DFT results

crystal, space group, functional, long-wavelength refractive index, ion-clamped dielectric constant, real refractive index (589 nm), static electronic birefringence, birefringence at a wavelength of 589 nm, Abbe value
SrMg2(AsO4)2, P-1, r2SCAN shifted to the HSE06 gap, 1.69, 2.86, 1.71, 0.025, 0.026, 58